Calculated properties

the reaction cyclo[C(CHO)CHCHCHCH]* + O* → cyclo[C(CO)CHCHCHCH]* + OH* on Ir(100) by optB88-vdW//rev-vdW-DF2 (remark: not checked against measurements) -> surface reaction energy ΔE, each adsorbate in its own cell -0.20 eV